Formula & Space group & Case & Theory & Remark & Shortest interatomic distance d(Pt–Pt) at the highest stress for pairs that were neighbours before straining [Å] & Largest separation of initially neighboring platinum atoms at the highest stress reached [Å] \\
\hline
Pt & Fm3̄m, #225 & in tension along [111], other stresses relaxed & r²SCAN & a lower, probably false magnetic state was set aside; past the first instability in r2SCAN & 2.66 & 3.23 \\